{"compound": "orthorhombic Mg2ZnO3", "space_group": "Immm", "system": "hydrogen-on-oxygen substitution (site 1 of 2), 1 in 15", "method": "SevenNet-0+D3(BJ) (machine-learned potential)", "energy of substitution [eV]": 5.10}